Compound & Space group & Case & Functional & Result \\
\hline
ScInAl$_2$N$_4$ & No. 12 & under biaxial strain of +1% in the (001) plane & DFT-PBEsol & ΔE vs. the undeformed cell 2.507 meV/atom; average in-plane stress (tensile positive) 4.149 GPa \\
LiIrTe$_2$ & No. 164 & shear strain of +2.25% between the [11-20] and [1-100] directions & BEEF-vdW & ΔE vs. the undeformed cell 1.680 meV/atom; σ$_{shear}$ 1.073 GPa \\
CaAgSeCl & No. 166 & under biaxial strain of -1.5% in the (0001) plane & rVV10 & ΔE vs. the undeformed cell 1.947 meV/atom; average in-plane stress (tensile positive) -0.867 GPa \\
Ca3S2Te & P-3m1 & -0.75% biaxial strain in the (0001) plane & DFT (r2SCAN) & ΔE vs. the undeformed cell 1.036 meV/atom; average in-plane stress (tensile positive) -0.777 GPa \\
Y$_2$SSe$_2$ & No. 71 & under biaxial strain of -3% in the (100) plane & DFT (r2SCAN) & ΔE vs. the undeformed cell 21.93 meV/atom; average in-plane stress (tensile positive) -4.429 GPa \\
Pb$_2$CdS$_3$ & No. 71 & under biaxial strain of +1.5% in the (001) plane & DFT (r2SCAN) & ΔE vs. the undeformed cell 3.721 meV/atom; average in-plane stress (tensile positive) 1.598 GPa \\
TlInSeCl$_6$ & No. 82 & -0.8% strain applied along the [001] axis & DFT (r2SCAN) & ΔE vs. the undeformed cell 0.099 meV/atom; uniaxial stress (tension positive) -0.153 GPa \\
Ru$_4$Al$_3$In$_9$ & No. 1 & under biaxial strain of +2.4% in the (001) plane & DFT-PBEsol & ΔE vs. the undeformed cell 11.55 meV/atom; average in-plane stress (tensile positive) 3.580 GPa \\
Ga$_2$B$_4$As$_3$Sb$_3$ & No. 156 & under biaxial strain of +1% in the (0001) plane & DFT-PBEsol & ΔE vs. the undeformed cell 2.512 meV/atom; average in-plane stress (tensile positive) 2.121 GPa \\
Sc$_2$GeSb$_2$Te$_7$ & No. 164 & under biaxial strain of -1% in the (0001) plane & SCAN+rVV10 & ΔE vs. the undeformed cell 1.658 meV/atom; average in-plane stress (tensile positive) -0.811 GPa \\
ScAl5N6 & P-4m2 & -1.6% biaxial strain in the (110) plane & MS1 & ΔE vs. the undeformed cell 4.991 meV/atom; average in-plane stress (tensile positive) -4.322 GPa \\
Mg$_2$Cd$_2$SSe$_3$ & No. 156 & (11-20) plane strained biaxially by +2%, remaining dimensions unchanged & DFT (r2SCAN) & ΔE vs. the undeformed cell 7.540 meV/atom; average in-plane stress (tensile positive) 2.176 GPa \\